Computed values

[r²SCAN] ZnIn2GeAs4 [I-42m] (remark: doubtful: differences from other cells or methods may come from unequal k-meshes, smearings or other settings): G_Hill = 34.76 GPa, Young's modulus (Voigt–Reuss–Hill average) = 88.21 GPa, elastic modulus C11 = 94.20 GPa, elastic modulus C12 = 46.47 GPa, elastic modulus C13 = 48.66 GPa, elastic modulus C33 = 96.12 GPa
[PET-OMAD-S (machine-learned potential)] La4SbP2Se [P2/m]: G_Hill = 31.27 GPa, Young's modulus (Voigt–Reuss–Hill average) = 81.58 GPa, Poisson's ratio (Voigt–Reuss–Hill average) = 0.304, vL (polycrystal) = 4.344 km s⁻¹, transverse sound velocity vt of the polycrystalline aggregate = 2.303 km s⁻¹, Debye temperature derived from elastic moduli = 250.0 K
[PET-OMat-S (machine-learned potential)] FeCo9Pd2 [P3m1], with the lattice vectors of FeCo9Ni2: G_Hill = 120.9 GPa, Young's modulus (Voigt–Reuss–Hill average) = 297.9 GPa, elastic modulus C11 = 385.7 GPa, elastic modulus C12 = 117.5 GPa, elastic modulus C13 = 68.84 GPa, elastic modulus C33 = 387.2 GPa
[r²SCAN] PaRu2In [Fm-3m]: G_Hill = 37.17 GPa, Young's modulus (Voigt–Reuss–Hill average) = 104.5 GPa, elastic modulus C11 = 238.3 GPa, elastic modulus C12 = 156.0 GPa, elastic modulus C44 = 34.71 GPa, Poisson's ratio (Voigt–Reuss–Hill average) = 0.405
[MACE-MPA-0 (machine-learned potential)] Ba4Sr6CoPd [Pmmm]: G_Hill = 7.36 GPa, Young's modulus (Voigt–Reuss–Hill average) = 18.83 GPa, Poisson's ratio (Voigt–Reuss–Hill average) = 0.280, vL (polycrystal) = 2.623 km s⁻¹, transverse sound velocity vt of the polycrystalline aggregate = 1.451 km s⁻¹, Debye temperature derived from elastic moduli = 131.4 K
[PET-OMat-S (machine-learned potential)] YFe [P6_3/mmc]: G_Hill = 28.63 GPa, Young's modulus (Voigt–Reuss–Hill average) = 76.88 GPa, elastic modulus C11 = 117.1 GPa, elastic modulus C12 = 54.42 GPa, elastic modulus C13 = 46.40 GPa, elastic modulus C33 = 227.2 GPa
[MACE-MPA-0 (machine-learned potential)] HfAg5 [P4/mmm]: G_Hill = 21.62 GPa, Young's modulus (Voigt–Reuss–Hill average) = 59.89 GPa, elastic modulus C11 = 110.1 GPa, elastic modulus C12 = 61.48 GPa, elastic modulus C13 = 87.40 GPa, elastic modulus C33 = 100.2 GPa
[MACE-MPA-0 (machine-learned potential)] MgPt2 [Fd-3m], with the lattice vectors of MgNi2: G_Hill = 161.7 GPa, Young's modulus (Voigt–Reuss–Hill average) = 443.9 GPa, elastic modulus C11 = 716.3 GPa, elastic modulus C12 = 516.2 GPa, elastic modulus C44 = 223.0 GPa, Poisson's ratio (Voigt–Reuss–Hill average) = 0.373
[SOGGA11] Ga2NP [Pmn2_1]: G_Hill = 55.99 GPa, Young's modulus (Voigt–Reuss–Hill average) = 145.5 GPa, Poisson's ratio (Voigt–Reuss–Hill average) = 0.299, Vickers hardness predicted by an empirical model = 8.455 GPa, vL (polycrystal) = 6.268 km s⁻¹, transverse sound velocity vt of the polycrystalline aggregate = 3.353 km s⁻¹
[MACE-MPA-0 (machine-learned potential)] LaZnSbS [R-3m]: G_Hill = 16.52 GPa, Young's modulus (Voigt–Reuss–Hill average) = 44.80 GPa, elastic modulus C11 = 81.68 GPa, elastic modulus C12 = 46.47 GPa, elastic modulus C13 = 32.34 GPa, elastic modulus C33 = 81.98 GPa
[PET-OMat-S (machine-learned potential)] CdPd5AlGa [I4mm]: G_Hill = 45.67 GPa, Young's modulus (Voigt–Reuss–Hill average) = 122.9 GPa, elastic modulus C11 = 183.1 GPa, elastic modulus C12 = 94.67 GPa, elastic modulus C13 = 117.0 GPa, elastic modulus C33 = 174.5 GPa
[MACE-MPA-0 (machine-learned potential)] Hf2Cr3Fe [R-3m]: G_Hill = 70.25 GPa, Young's modulus (Voigt–Reuss–Hill average) = 186.5 GPa, elastic modulus C11 = 257.5 GPa, elastic modulus C12 = 136.4 GPa, elastic modulus C13 = 123.7 GPa, elastic modulus C33 = 344.4 GPa
[PET-OMAD-S (machine-learned potential)] CsCdBiBr6 [P312]: G_Hill = 4.58 GPa, Young's modulus (Voigt–Reuss–Hill average) = 12.24 GPa, elastic modulus C11 = 21.78 GPa, elastic modulus C12 = 12.73 GPa, elastic modulus C13 = 6.84 GPa, elastic modulus C33 = 18.00 GPa
[PET-MAD-S 1.6 (machine-learned potential)] CsBiS2 [R3m]: G_Hill = 20.72 GPa, Young's modulus (Voigt–Reuss–Hill average) = 52.62 GPa, elastic modulus C11 = 63.11 GPa, elastic modulus C12 = 24.69 GPa, elastic modulus C13 = 23.58 GPa, elastic modulus C33 = 73.24 GPa
[SevenNet-l3i5 (machine-learned potential)] LaBi2 [Pnma]: G_Hill = 13.20 GPa, Young's modulus (Voigt–Reuss–Hill average) = 36.44 GPa, energy relative to the Cmcm phase = 8.34 meV atom⁻¹, Poisson's ratio (Voigt–Reuss–Hill average) = 0.380, vL (polycrystal) = 2.675 km s⁻¹, transverse sound velocity vt of the polycrystalline aggregate = 1.177 km s⁻¹
[MACE-MPA-0 (machine-learned potential)] Cd3Hg2Se2Te3 [Cm]: G_Hill = 12.92 GPa, Young's modulus (Voigt–Reuss–Hill average) = 34.55 GPa, Poisson's ratio (Voigt–Reuss–Hill average) = 0.337, vL (polycrystal) = 2.919 km s⁻¹, transverse sound velocity vt of the polycrystalline aggregate = 1.447 km s⁻¹, Debye temperature derived from elastic moduli = 148.6 K
[MACE-MPA-0 (machine-learned potential)] BaFeNiP2 [F222]: G_Hill = 49.48 GPa, Young's modulus (Voigt–Reuss–Hill average) = 126.0 GPa, Poisson's ratio (Voigt–Reuss–Hill average) = 0.274, vL (polycrystal) = 5.280 km s⁻¹, transverse sound velocity vt of the polycrystalline aggregate = 2.948 km s⁻¹, Debye temperature derived from elastic moduli = 370.8 K
[PET-OMat-S (machine-learned potential)] AgHgInTe3 [Cc]: G_Hill = 13.11 GPa, Young's modulus (Voigt–Reuss–Hill average) = 34.77 GPa, ω_max(Γ) of the simulation cell = 159.7 cm-1, E − E(Cm order, 71% unlike pairs) = -1.036 meV atom⁻¹, Poisson's ratio (Voigt–Reuss–Hill average) = 0.326, vL (polycrystal) = 2.853 km s⁻¹
[MACE-MPA-0+D3(BJ) (machine-learned potential)] Li2MgCdSb2 [P-4m2], with the lattice vectors of Li2MgCdBi2: G_Hill = 11.86 GPa, Young's modulus (Voigt–Reuss–Hill average) = 31.34 GPa, elastic modulus C11 = 45.26 GPa, elastic modulus C12 = 20.27 GPa, elastic modulus C13 = 22.30 GPa, elastic modulus C33 = 43.26 GPa
[PET-OMat-S (machine-learned potential)] Ag4Co [Ibam]: G_Hill = 17.68 GPa, Young's modulus (Voigt–Reuss–Hill average) = 49.81 GPa, Poisson's ratio (Voigt–Reuss–Hill average) = 0.409, vL (polycrystal) = 3.447 km s⁻¹, transverse sound velocity vt of the polycrystalline aggregate = 1.354 km s⁻¹, Debye temperature derived from elastic moduli = 178.1 K
[PET-OMAD-S (machine-learned potential)] AgGa3AsPSe2 [P2], P2 ordering: G_Hill = 28.06 GPa, Young's modulus (Voigt–Reuss–Hill average) = 73.34 GPa, ω_max(Γ) of the simulation cell = 358.7 cm-1, E − E(Pmm2 ordering) = -1.870 meV atom⁻¹, Poisson's ratio (Voigt–Reuss–Hill average) = 0.307, vL (polycrystal) = 4.363 km s⁻¹
[MACE-MPA-0 (machine-learned potential)] FeAu7 [Fm-3m]: G_Hill = 19.91 GPa, Young's modulus (Voigt–Reuss–Hill average) = 56.71 GPa, elastic modulus C11 = 140.4 GPa, elastic modulus C12 = 116.5 GPa, elastic modulus C44 = 28.10 GPa, Poisson's ratio (Voigt–Reuss–Hill average) = 0.424
[PET-OMat-S (machine-learned potential)] ordered Ta1.5Nb1.5W [Imm2]: G_Hill = 35.21 GPa, Young's modulus (Voigt–Reuss–Hill average) = 99.79 GPa, Poisson's ratio (Voigt–Reuss–Hill average) = 0.417, vL (polycrystal) = 4.209 km s⁻¹, transverse sound velocity vt of the polycrystalline aggregate = 1.587 km s⁻¹, Debye temperature derived from elastic moduli = 205.9 K
[r²SCAN] Mg3Hg3Se4Te2 [P3m1]: G_Hill = 14.07 GPa, Young's modulus (Voigt–Reuss–Hill average) = 38.21 GPa, elastic modulus C11 = 68.82 GPa, elastic modulus C12 = 36.10 GPa, elastic modulus C13 = 30.37 GPa, elastic modulus C33 = 72.23 GPa